Relaxed structures from a DFT study of interstitial C at the coincidence interface of C54 TiSi2(001) with N-terminated TiN(111)

They can include metastable forms and reference structures, such as a clean host or a free molecule. Learned potentials proposed many of the starting structures, and made any amorphous part.

A slab (CN76Si80Ti97), relaxed in r2SCAN with the first 59 atoms held:
254
Lattice="11.873 4.1324 0 2.3153 12.3972 0 0 0 33.91" pbc="T T F"
Ti 6.746 12.921 12.448
Ti 1.578 0.713 12.522
Ti 6.043 2.951 12.542
Ti 7.681 5.336 12.515
Ti 4.798 5.538 12.549
Ti 12.162 7.48 12.549
Ti 9.275 7.725 12.517
Ti 6.421 7.929 12.505
Ti 3.5 8.15 12.505
Ti 7.993 10.312 12.549
Ti 5.175 10.5 12.481
Ti 3.167 3.127 12.57
Ti 10.599 5.1 12.567
Ti 1.856 5.755 12.616
Ti 10.864 10.109 12.579
Ti 2.295 10.737 12.608
Ti 12.488 12.507 12.615
Ti 9.603 12.75 12.583
Ti 11.27 15.127 12.567
N 4.554 2.164 13.589
N 1.678 2.338 13.645
N 10.671 6.753 13.614
N 7.794 7.007 13.595
N 2.052 7.411 13.627
N 6.182 4.607 13.705
N 6.521 9.55 13.667
N 10.901 11.841 13.749
N 5.36 12.186 13.702
N 9.073 4.479 13.825
N 9.327 9.389 13.814
N 3.772 9.729 13.78
N 8.017 12.063 13.768
N 2.46 12.357 13.805
N 9.78 14.42 13.758
N 12.162 9.112 13.855
N 12.675 14.261 13.866
N 3.288 4.793 14.218
N 4.884 7.175 14.187
Si 6.691 12.444 15.05
Si 4.202 8.616 15.145
Ti 4.228 11.303 15.128
Ti 9.151 11.1 15.164
Ti 4.386 2.995 15.349
Si 9.044 5.598 15.298
Si 4.327 5.831 15.348
Ti 6.818 7.095 15.321
Ti 11.35 15.359 15.311
Si 1.913 1.937 15.376
Si 6.701 4.378 15.406
Ti 11.506 7.205 15.37
Si 9.211 8.439 15.38
Si 6.61 9.917 15.395
Si 11.436 12.152 15.444
Si 13.279 13.705 15.445
Si 9.079 14.273 15.39
Si 11.72 4.642 15.452
Ti 1.909 7.104 15.523
Si 11.635 9.757 15.483
Si 2.072 4.324 15.581
C 1.898 5.759 6.225
N 3.03 4.99 6.421
N 2 7.119 6.436
N 12.546 9.298 6.435
N 4.532 2.248 6.49
N 9.056 4.374 6.525
N 6.128 4.602 6.496
N 10.7 6.807 6.502
N 7.801 6.986 6.503
N 9.458 9.384 6.5
N 6.538 9.586 6.503
N 3.612 9.764 6.496
N 8.144 12.008 6.508
N 5.241 12.201 6.499
N 2.369 12.414 6.508
N 12.647 14.118 6.512
N 9.754 14.39 6.514
N 1.672 2.454 6.597
N 4.878 7.183 6.594
N 11.053 11.757 6.614
Ti 7.532 3.667 7.347
Ti 4.616 3.907 7.265
Ti 9.186 6.049 7.344
Ti 10.837 8.457 7.282
Ti 7.935 8.652 7.337
Ti 2.131 9.033 7.296
Ti 6.636 11.264 7.324
Ti 3.739 11.451 7.334
Ti 8.235 13.687 7.34
Ti 3.056 1.442 7.36
Ti 12.034 5.788 7.375
Ti 6.322 6.267 7.368
Ti 5.048 8.889 7.36
Ti 9.485 11.061 7.374
Ti 11.108 13.467 7.391
Ti 12.744 15.807 7.353
Ti 1.779 3.944 7.654
Ti 3.531 6.541 7.656
Ti 12.279 10.915 7.675
N 6.042 2.943 8.822
N 7.683 5.321 8.844
N 9.313 7.723 8.829
N 8.039 10.327 8.842
N 5.135 10.528 8.831
N 2.252 10.722 8.831
N 6.747 12.946 8.838
N 1.554 0.736 8.86
N 3.181 3.167 8.855
N 10.566 5.097 8.853
N 4.782 5.521 8.867
N 12.157 7.514 8.863
N 6.417 7.923 8.856
N 3.502 8.139 8.862
N 10.906 10.095 8.887
N 12.529 12.496 8.887
N 9.634 12.726 8.876
N 11.259 15.1 8.866
N 1.904 5.754 8.979
Ti 4.544 2.243 10.019
Ti 9.068 4.372 10.044
Ti 10.689 6.766 10.036
Ti 7.801 6.978 10.015
Ti 9.42 9.392 10.035
Ti 6.528 9.59 10.022
Ti 3.639 9.784 10.037
Ti 8.139 12 10.018
Ti 5.241 12.192 9.996
Ti 2.376 12.38 10.045
Ti 9.743 14.406 10.029
Ti 1.667 2.401 10.095
Ti 6.165 4.609 10.059
Ti 3.289 4.821 10.146
Ti 4.926 7.207 10.082
Ti 12.293 9.165 10.146
Ti 11 11.792 10.138
Ti 12.638 14.141 10.065
Ti 2.021 7.399 10.164
N 6.643 11.252 11.224
N 3.062 1.479 11.266
N 7.57 3.654 11.29
N 4.674 3.88 11.316
N 1.793 4.08 11.342
N 12.057 5.796 11.296
N 9.188 6.04 11.288
N 6.289 6.251 11.294
N 10.777 8.446 11.306
N 7.895 8.653 11.263
N 5.033 8.857 11.265
N 2.133 9.089 11.335
N 9.488 11.06 11.33
N 3.769 11.458 11.29
N 11.119 13.467 11.337
N 8.255 13.675 11.258
N 12.769 15.819 11.318
N 3.403 6.469 11.352
N 12.381 10.837 11.376
Ti 3.096 9.142 17.375
Ti 7.9 9.152 17.428
Si 3.057 11.846 17.445
Si 7.863 11.905 17.402
Ti 5.544 13.338 17.392
Ti 10.284 5.034 17.461
Ti 5.527 5.076 17.514
Si 3.235 6.415 17.536
Si 5.499 7.81 17.505
Si 10.285 10.533 17.512
Si 5.514 10.643 17.459
Ti 10.244 13.298 17.458
Si 12.646 14.77 17.521
Si 5.584 2.342 17.596
Si 0.863 2.352 17.589
Si 3.188 3.648 17.584
Si 7.85 3.643 17.568
Si 7.985 6.449 17.564
Si 10.254 7.731 17.559
Ti 12.715 9.176 17.662
Si 12.586 11.851 17.697
Si 7.964 10.56 19.542
Ti 0.791 0.862 19.602
Si 3.186 7.775 19.623
Si 7.879 7.784 19.637
Ti 5.538 9.217 19.633
Ti 10.323 9.165 19.633
Si 3.193 10.55 19.583
Si 5.464 11.927 19.561
Si 10.265 11.896 19.645
Ti 7.849 13.281 19.65
Si 3.209 2.284 19.718
Si 0.829 3.572 19.729
Si 5.449 3.635 19.728
Si 10.184 3.673 19.656
Ti 3.186 5.046 19.663
Ti 7.881 5.057 19.727
Si 10.332 6.42 19.652
Si 5.538 6.512 19.693
Ti 12.62 13.355 19.673
Si 10.227 14.717 19.697
Si 12.758 10.596 19.779
Si 2.142 8.649 21.628
Si 11.39 5.482 21.708
Si 11.558 8.603 21.697
Si 9.121 9.829 21.742
Ti 6.793 11.222 21.654
Si 4.276 12.537 21.676
Ti 13.773 15.336 21.743
Si 2.017 5.436 21.842
Si 6.637 5.843 21.841
Ti 9.109 7.096 21.793
Si 6.808 8.581 21.79
Si 4.355 9.985 21.813
Si 9.094 12.6 21.772
Si 6.515 13.739 21.82
Ti 6.66 3.017 21.923
Si 9.089 4.397 21.881
Si 4.356 4.588 21.903
Ti 11.497 11.249 21.887
Si 11.388 14.007 21.852
Ti 1.941 2.843 21.997
Ti 4.328 7.23 21.994
Si 11.291 7.049 23.479
Si 1.825 7.167 23.453
Si 4.273 2.856 23.564
Si 6.793 4.722 23.901
Si 9.178 8.556 23.883
Si 11.742 9.711 23.942
Si 1.976 9.759 23.853
Si 7.119 9.981 23.892
Ti 9.417 11.179 23.905
Ti 5.242 12.076 23.932
Si 9.198 13.746 23.861
Si 9.034 5.723 24.034
Ti 6.798 7.333 24.028
Ti 11.311 15.391 24.042
Si 4.879 9.214 24.064
Si 11.57 12.786 24.079
Si 13.84 16.306 24.086
Ti 2.844 4.915 24.253
Si 1.554 2.694 24.664
Ti 3.23 7.84 25.393
Si 7.488 12.855 25.435
Ti 5.934 3.072 25.486
Si 5.064 5.683 25.453
Si 3.569 10.437 25.637
Si 1.1 0.507 25.822
Ti 11.04 8.153 25.788
Ti 10.345 4.889 26.137
Si 8.289 8.259 26.094
Ti 10.13 13.074 26.134
Ti 12.855 14.378 26.113
Ti 7.607 5.578 26.159
Si 10.781 10.551 26.345
Si 8.42 10.788 26.362
Si 12.644 11.968 26.428
Si 8.352 3.183 26.649
Si 9.559 6.862 27.414

A slab (CN76Si80Ti97), relaxed in r2SCAN with the first 59 atoms held:
254
Lattice="11.873 4.1324 0 2.3153 12.3972 0 0 0 33.91" pbc="T T F"
Ti 6.746 12.921 12.448
Ti 1.578 0.713 12.522
Ti 6.043 2.951 12.542
Ti 7.681 5.336 12.515
Ti 4.798 5.538 12.549
Ti 12.162 7.48 12.549
Ti 9.275 7.725 12.517
Ti 6.421 7.929 12.505
Ti 3.5 8.15 12.505
Ti 7.993 10.312 12.549
Ti 5.175 10.5 12.481
Ti 3.167 3.127 12.57
Ti 10.599 5.1 12.567
Ti 1.856 5.755 12.616
Ti 10.864 10.109 12.579
Ti 2.295 10.737 12.608
Ti 12.488 12.507 12.615
Ti 9.603 12.75 12.583
Ti 11.27 15.127 12.567
N 4.554 2.164 13.589
N 1.678 2.338 13.645
N 10.671 6.753 13.614
N 7.794 7.007 13.595
N 2.052 7.411 13.627
N 6.182 4.607 13.705
N 6.521 9.55 13.667
N 10.901 11.841 13.749
N 5.36 12.186 13.702
N 9.073 4.479 13.825
N 9.327 9.389 13.814
N 3.772 9.729 13.78
N 8.017 12.063 13.768
N 2.46 12.357 13.805
N 9.78 14.42 13.758
N 12.162 9.112 13.855
N 12.675 14.261 13.866
N 3.288 4.793 14.218
N 4.884 7.175 14.187
Si 6.691 12.444 15.05
Si 4.202 8.616 15.145
Ti 4.228 11.303 15.128
Ti 9.151 11.1 15.164
Ti 4.386 2.995 15.349
Si 9.044 5.598 15.298
Si 4.327 5.831 15.348
Ti 6.818 7.095 15.321
Ti 11.35 15.359 15.311
Si 1.913 1.937 15.376
Si 6.701 4.378 15.406
Ti 11.506 7.205 15.37
Si 9.211 8.439 15.38
Si 6.61 9.917 15.395
Si 11.436 12.152 15.444
Si 13.279 13.705 15.445
Si 9.079 14.273 15.39
Si 11.72 4.642 15.452
Ti 1.909 7.104 15.523
Si 11.635 9.757 15.483
Si 2.072 4.324 15.581
N 0.057 0.026 6.519
N 4.558 2.206 6.512
N 1.672 2.425 6.52
N 9.057 4.37 6.523
N 6.173 4.591 6.523
N 3.288 4.813 6.53
N 10.67 6.77 6.522
N 7.788 6.982 6.512
N 4.901 7.196 6.518
N 2.02 7.417 6.542
N 12.283 9.168 6.538
N 9.409 9.379 6.518
N 6.522 9.592 6.503
N 3.632 9.807 6.517
N 11.026 11.769 6.539
N 8.145 11.99 6.509
N 5.254 12.208 6.5
N 12.634 14.158 6.536
N 9.763 14.379 6.526
Ti 3.053 1.476 7.331
Ti 12.047 5.822 7.349
Ti 9.166 6.039 7.343
Ti 6.284 6.261 7.342
Ti 7.902 8.651 7.332
Ti 5.017 8.867 7.333
Ti 9.516 11.044 7.347
Ti 6.636 11.263 7.318
Ti 3.754 11.476 7.332
Ti 8.251 13.658 7.337
Ti 7.55 3.651 7.351
Ti 4.667 3.869 7.351
Ti 1.787 4.086 7.361
Ti 3.4 6.478 7.363
Ti 10.783 8.431 7.354
Ti 2.137 9.083 7.37
Ti 12.396 10.827 7.383
Ti 11.133 13.433 7.368
Ti 12.748 15.825 7.355
N 1.56 0.751 8.874
N 6.064 2.924 8.876
N 3.171 3.152 8.881
N 10.56 5.099 8.886
N 7.687 5.311 8.88
N 4.786 5.532 8.894
N 1.904 5.752 8.906
N 12.167 7.501 8.886
N 9.288 7.712 8.881
N 6.401 7.917 8.867
N 3.519 8.138 8.885
N 10.9 10.106 8.91
N 8.029 10.32 8.868
N 5.136 10.54 8.858
N 2.256 10.748 8.89
N 12.513 12.495 8.912
N 9.646 12.714 8.891
N 6.759 12.938 8.865
N 11.266 15.103 8.9
Ti 4.561 2.233 10.019
Ti 1.671 2.424 10.042
Ti 9.066 4.371 10.035
Ti 10.676 6.762 10.038
Ti 7.778 6.968 10.024
Ti 4.897 7.191 10.023
Ti 9.405 9.376 10.03
Ti 6.518 9.589 10.017
Ti 3.638 9.8 10.036
Ti 8.145 11.988 10.008
Ti 5.249 12.2 9.985
Ti 9.764 14.391 10.037
Ti 6.175 4.596 10.07
Ti 3.294 4.816 10.069
Ti 2.022 7.401 10.095
Ti 12.288 9.165 10.065
Ti 11.026 11.773 10.091
Ti 2.378 12.409 10.06
Ti 12.65 14.153 10.068
N 6.644 11.252 11.228
N 3.058 1.486 11.259
N 7.57 3.651 11.299
N 4.665 3.881 11.309
N 1.793 4.089 11.32
N 12.067 5.813 11.29
N 9.186 6.041 11.294
N 6.273 6.252 11.291
N 3.397 6.466 11.327
N 10.784 8.45 11.298
N 7.893 8.651 11.267
N 5.026 8.847 11.256
N 2.135 9.08 11.327
N 9.499 11.059 11.322
N 3.772 11.46 11.295
N 11.13 13.45 11.332
N 8.259 13.67 11.263
N 12.772 15.82 11.328
N 12.389 10.828 11.353
Ti 3.1 9.142 17.358
Si 3.078 11.871 17.44
Si 7.861 11.903 17.437
Ti 5.546 13.335 17.41
Ti 10.286 5.047 17.456
Ti 5.529 5.071 17.506
Si 3.232 6.404 17.526
Si 5.506 7.811 17.472
Ti 7.897 9.168 17.45
Si 10.285 10.532 17.53
Si 5.531 10.676 17.47
Ti 10.245 13.292 17.459
Si 12.649 14.774 17.507
Si 0.861 2.35 17.605
Si 5.588 2.326 17.603
Si 3.191 3.639 17.589
Si 7.852 3.638 17.555
Si 7.991 6.46 17.555
Si 10.261 7.754 17.578
Ti 12.717 9.175 17.654
Si 12.578 11.842 17.686
Si 3.204 10.559 19.519
Ti 0.828 0.86 19.627
Si 10.191 3.678 19.623
Si 3.189 7.77 19.586
Si 7.891 7.777 19.647
Ti 5.546 9.195 19.58
Si 7.932 10.592 19.624
Si 5.468 11.923 19.646
Si 3.225 2.27 19.738
Si 0.836 3.595 19.733
Si 5.472 3.634 19.716
Ti 3.196 5.045 19.658
Ti 7.893 5.054 19.701
Si 10.336 6.43 19.661
Si 5.546 6.51 19.664
Ti 10.291 9.184 19.681
Si 10.238 11.897 19.665
Ti 7.875 13.281 19.693
Ti 12.618 13.349 19.651
Si 10.239 14.713 19.687
Si 12.752 10.584 19.765
Si 2.154 8.658 21.583
Si 11.44 5.503 21.706
Si 6.811 8.557 21.748
Si 11.57 8.601 21.696
Si 4.314 9.963 21.654
Ti 13.794 15.352 21.665
Si 9.12 4.403 21.835
Si 2.027 5.502 21.84
Si 6.624 5.824 21.805
Ti 9.128 7.127 21.828
Si 4.293 12.504 21.83
Si 9.094 12.521 21.846
Si 6.589 13.749 21.846
Si 11.412 14.025 21.831
Ti 6.696 2.991 21.912
Si 4.342 4.559 21.895
Si 9.086 9.824 21.881
Ti 6.698 11.173 21.858
Ti 11.525 11.264 21.852
Ti 1.972 2.871 21.971
Ti 4.318 7.196 21.959
Si 11.363 7.018 23.471
Si 1.988 7.306 23.486
Si 4.196 2.899 23.622
Si 6.935 4.664 23.801
Si 5.453 9.621 23.773
Si 2.131 9.898 23.776
Si 11.923 9.775 23.87
Si 9.386 13.739 23.86
Si 9.088 5.77 24.016
Ti 6.801 7.308 24.004
Si 9.295 8.536 24.03
Si 11.745 12.787 23.995
Ti 11.478 15.432 24.022
Si 13.979 16.446 23.965
Ti 9.593 11.144 24.068
Ti 5.535 12.774 24.163
Ti 2.765 5.043 24.267
Si 1.803 2.669 24.66
Si 7.524 9.863 25.1
Ti 3.883 7.929 25.197
Ti 6.061 3.014 25.418
Si 3.905 10.611 25.377
Si 4.961 5.481 25.47
Si 7.883 12.872 25.583
Ti 11.519 8.168 25.674
Si 1.124 0.576 25.86
C 5.73 7.065 25.949
Ti 10.45 5.016 26.015
Ti 7.438 5.497 26.08
Ti 10.49 13.151 26.107
Ti 13.193 14.55 26.086
Si 9.246 7.222 26.235
Si 13.05 12.039 26.202
Si 11.159 10.579 26.342
Si 8.577 3.253 26.635
Si 6.995 8.12 26.761
Si 8.878 11.083 26.805

A slab (N76Si80Ti97), relaxed in r2SCAN with the first 59 atoms held:
253
Lattice="11.873 4.1324 0 2.3153 12.3972 0 0 0 33.91" pbc="T T F"
Ti 6.746 12.921 12.448
Ti 1.578 0.713 12.522
Ti 6.043 2.951 12.542
Ti 7.681 5.336 12.515
Ti 4.798 5.538 12.549
Ti 12.162 7.48 12.549
Ti 9.275 7.725 12.517
Ti 6.421 7.929 12.505
Ti 3.5 8.15 12.505
Ti 7.993 10.312 12.549
Ti 5.175 10.5 12.481
Ti 3.167 3.127 12.57
Ti 10.599 5.1 12.567
Ti 1.856 5.755 12.616
Ti 10.864 10.109 12.579
Ti 2.295 10.737 12.608
Ti 12.488 12.507 12.615
Ti 9.603 12.75 12.583
Ti 11.27 15.127 12.567
N 4.554 2.164 13.589
N 1.678 2.338 13.645
N 10.671 6.753 13.614
N 7.794 7.007 13.595
N 2.052 7.411 13.627
N 6.182 4.607 13.705
N 6.521 9.55 13.667
N 10.901 11.841 13.749
N 5.36 12.186 13.702
N 9.073 4.479 13.825
N 9.327 9.389 13.814
N 3.772 9.729 13.78
N 8.017 12.063 13.768
N 2.46 12.357 13.805
N 9.78 14.42 13.758
N 12.162 9.112 13.855
N 12.675 14.261 13.866
N 3.288 4.793 14.218
N 4.884 7.175 14.187
Si 6.691 12.444 15.05
Si 4.202 8.616 15.145
Ti 4.228 11.303 15.128
Ti 9.151 11.1 15.164
Ti 4.386 2.995 15.349
Si 9.044 5.598 15.298
Si 4.327 5.831 15.348
Ti 6.818 7.095 15.321
Ti 11.35 15.359 15.311
Si 1.913 1.937 15.376
Si 6.701 4.378 15.406
Ti 11.506 7.205 15.37
Si 9.211 8.439 15.38
Si 6.61 9.917 15.395
Si 11.436 12.152 15.444
Si 13.279 13.705 15.445
Si 9.079 14.273 15.39
Si 11.72 4.642 15.452
Ti 1.909 7.104 15.523
Si 11.635 9.757 15.483
Si 2.072 4.324 15.581
N 0.057 0.026 6.519
N 4.558 2.206 6.512
N 1.672 2.425 6.52
N 9.057 4.37 6.523
N 6.173 4.59 6.523
N 3.288 4.813 6.53
N 10.67 6.77 6.522
N 7.788 6.981 6.512
N 4.901 7.196 6.518
N 2.02 7.417 6.542
N 12.283 9.168 6.538
N 9.409 9.379 6.518
N 6.522 9.592 6.503
N 3.632 9.807 6.517
N 11.026 11.769 6.539
N 8.145 11.99 6.509
N 5.254 12.208 6.5
N 12.634 14.158 6.536
N 9.763 14.379 6.526
Ti 3.053 1.476 7.331
Ti 12.047 5.822 7.35
Ti 9.166 6.039 7.343
Ti 6.284 6.261 7.342
Ti 7.903 8.651 7.332
Ti 5.017 8.867 7.332
Ti 9.516 11.044 7.347
Ti 6.636 11.263 7.318
Ti 3.754 11.476 7.332
Ti 8.252 13.658 7.337
Ti 7.55 3.651 7.351
Ti 4.666 3.869 7.351
Ti 1.787 4.086 7.361
Ti 3.4 6.478 7.363
Ti 10.783 8.431 7.354
Ti 2.137 9.083 7.37
Ti 12.396 10.827 7.383
Ti 11.133 13.433 7.368
Ti 12.748 15.825 7.355
N 1.56 0.751 8.874
N 6.064 2.924 8.876
N 3.172 3.152 8.881
N 10.56 5.099 8.886
N 7.687 5.311 8.88
N 4.787 5.532 8.894
N 1.904 5.752 8.906
N 12.167 7.501 8.886
N 9.288 7.712 8.881
N 6.401 7.917 8.867
N 3.519 8.138 8.885
N 10.9 10.106 8.91
N 8.029 10.32 8.867
N 5.136 10.539 8.857
N 2.256 10.748 8.889
N 12.513 12.495 8.912
N 9.646 12.714 8.891
N 6.759 12.937 8.865
N 11.265 15.103 8.9
Ti 4.561 2.233 10.019
Ti 1.671 2.424 10.042
Ti 9.066 4.371 10.035
Ti 10.677 6.762 10.038
Ti 7.778 6.968 10.024
Ti 4.897 7.192 10.023
Ti 9.405 9.376 10.03
Ti 6.518 9.589 10.017
Ti 3.638 9.8 10.035
Ti 8.145 11.987 10.008
Ti 5.249 12.2 9.986
Ti 9.764 14.391 10.037
Ti 6.174 4.596 10.071
Ti 3.294 4.816 10.069
Ti 2.022 7.401 10.095
Ti 12.288 9.165 10.065
Ti 11.026 11.773 10.091
Ti 2.378 12.409 10.06
Ti 12.65 14.153 10.068
N 6.644 11.252 11.228
N 3.058 1.486 11.259
N 7.57 3.651 11.299
N 4.665 3.881 11.309
N 1.794 4.089 11.32
N 12.067 5.813 11.29
N 9.186 6.041 11.294
N 6.272 6.252 11.291
N 3.397 6.466 11.327
N 10.784 8.45 11.298
N 7.893 8.651 11.267
N 5.026 8.847 11.256
N 2.135 9.081 11.327
N 9.498 11.059 11.322
N 3.772 11.46 11.295
N 11.13 13.45 11.332
N 8.259 13.67 11.264
N 12.772 15.82 11.327
N 12.389 10.828 11.353
Ti 3.102 9.148 17.378
Si 7.86 11.894 17.436
Ti 5.547 13.328 17.418
Si 7.855 3.66 17.548
Ti 10.289 5.048 17.461
Ti 5.53 5.075 17.508
Si 3.232 6.405 17.522
Si 5.509 7.815 17.479
Ti 7.898 9.167 17.455
Si 10.281 10.528 17.521
Si 5.539 10.671 17.487
Si 3.087 11.871 17.453
Ti 10.243 13.298 17.454
Si 12.648 14.787 17.498
Si 0.856 2.335 17.602
Si 5.59 2.336 17.595
Si 3.193 3.639 17.582
Si 7.989 6.464 17.561
Si 10.261 7.744 17.575
Ti 12.718 9.169 17.643
Si 12.577 11.837 17.674
Ti 0.838 0.854 19.644
Si 10.218 3.673 19.639
Ti 3.191 5.047 19.646
Si 3.216 7.769 19.595
Ti 5.543 9.185 19.608
Si 3.178 10.548 19.566
Si 7.921 10.59 19.646
Si 10.228 11.894 19.648
Ti 12.586 13.363 19.615
Si 3.228 2.272 19.716
Si 0.837 3.588 19.712
Si 5.463 3.642 19.715
Ti 7.891 5.066 19.708
Si 10.347 6.423 19.672
Si 5.541 6.512 19.678
Si 7.883 7.783 19.658
Ti 10.289 9.181 19.663
Si 12.744 10.575 19.738
Si 5.468 11.91 19.669
Ti 7.868 13.287 19.669
Si 10.214 14.733 19.662
Si 2.002 8.498 21.514
Si 11.432 5.448 21.729
Si 11.589 8.618 21.669
Si 4.398 10.046 21.655
Ti 13.776 15.279 21.738
Si 9.126 4.407 21.811
Si 2.031 5.526 21.822
Si 6.625 5.861 21.822
Ti 9.142 7.138 21.823
Si 6.792 8.553 21.796
Si 9.102 9.84 21.842
Ti 11.541 11.257 21.836
Si 9.085 12.566 21.799
Si 6.559 13.727 21.821
Si 11.359 14.071 21.778
Ti 1.984 2.881 21.921
Ti 6.682 3.026 21.904
Si 4.359 4.591 21.878
Ti 6.719 11.168 21.936
Si 4.257 12.531 21.89
Ti 4.276 7.186 22.015
Si 11.419 7.051 23.4
Si 1.898 7.26 23.541
Si 2.912 9.56 23.474
Si 4.256 2.897 23.558
Si 6.906 4.72 23.839
Si 9.372 13.756 23.832
Si 5.46 9.593 23.906
Si 11.919 9.723 23.902
Si 11.762 12.91 23.873
Si 9.123 5.742 23.994
Si 9.336 8.563 24.033
Ti 9.701 11.195 23.962
Ti 11.345 15.513 23.993
Ti 6.964 7.367 24.101
Si 2.37 12.165 24.058
Ti 2.867 5.067 24.218
Ti 5.488 12.761 24.215
Si 1.908 2.775 24.541
Si 7.589 10.165 24.775
Ti 3.806 7.981 25.256
Ti 6.023 3.004 25.393
Si 5.063 5.567 25.422
Si 3.956 10.804 25.497
Si 7.891 12.827 25.552
Ti 13.242 14.36 25.584
Ti 11.641 7.976 25.683
Si 1.129 0.981 25.847
Ti 10.474 4.913 26.001
Ti 10.501 13.04 26.031
Si 9.245 7.181 26.055
Si 13.024 11.942 26.131
Ti 7.558 5.385 26.151
Si 11.161 10.447 26.247
Si 8.67 3.094 26.597
Si 5.902 7.352 26.606
Si 8.832 10.946 26.696
